Q: What does DFT-r2SCAN give for Co6PtRh (space group No. 225)?
A: The density is 11.22 g/cm³, the cohesive energy per atom is 4.97 eV atom⁻¹ and the D(E_F) is 0.687 per eV per atom.

Task: estimate the DFT-r2SCAN result for BaGe2Y (space group No. 59).
Answer: density 5.55 g/cm³, energy relative to competing phases 65 meV per atom, cohesive energy per atom 4.26 eV atom⁻¹ and D(E_F) 0.41 per eV per atom

Q: What does r2SCAN+rVV10 give for IrSiTe (space group No. 10) (non-spin-polarized)?
A: The density is 9.55 g/cm³, the cohesive energy per atom is 5.42 eV atom⁻¹ and the D(E_F) is 0.342 per eV per atom.

Task: estimate the r2SCAN+U result for Fe2MoO5 (space group No. 11).
Answer: density 4.19 g/cm³ and energy relative to competing phases 121 meV per atom